DFT results

Calculations on B₂K₂O₁₀Se₃ (space group #62) with r²SCAN yield a cell volume per atom of 15.6 A^3/atom.
With r²SCAN, we obtain for CdClO₃V (space group #62) a m*_DOS (electrons) of 15 m0, an effective density of states in the conduction band at 300 K of 1.4e+21 cm^-3, an E_CB2 − E_CB1 of 0.00 eV, a m_h of 5.5 m0, a valence-band density-of-states effective mass of 12 m0 and a VB effective density of states at 300 K of 1e+21 cm^-3.
Calculations on Al₂Pt₄YZn (space group #166) with r²SCAN yield an ω_p of 5.26 eV, an rms Fermi velocity ⟨v_F²⟩^(1/2) of 7.67 ×10⁵ m/s, an interconnect figure of merit ρλ of 14.1 ×10⁻¹⁶ Ω m², a minimum unscreened plasma frequency of 3.50 eV, a maximum plasma energy ħω_p of 5.95 eV and a best-axis ρλ of 10.9 ×10⁻¹⁶ Ω m².
Calculations on Mg2Ni3O8 (space group P63mc) with HSE06 yield a calculated band-gap energy of 2.06 eV.
With r²SCAN, we obtain for Ag₂Au₅Pt (space group #55) a nearest-neighbour Ag–Au distance of 2.85 Å and a nearest-neighbour Pt–Au distance of 2.85 Å.
Calculations on Ba₃LiO₆Os (space group #167) with r²SCAN yield a magnetic moment of 0.00 μ_B/atom.
Calculations on Mg₃Pt₄Ta (space group #123) with r²SCAN yield an average atomic basin volume of magnesium from Bader analysis of 5.2 Å^3, an average atomic basin volume of tantalum from Bader analysis of 13.2 Å^3 and an average atomic basin volume of platinum from Bader analysis of 24.2 Å^3.
With r²SCAN, we obtain for Li2Sr3Tl (space group P-3m1) a Sr 4d partial density of states at the Fermi level per eV per Sr atom of 0.78, a Tl 6s partial density of states at the Fermi level per eV per Tl atom of 0.020 and a Tl 6p partial density of states at the Fermi level per eV per Tl atom of 0.92.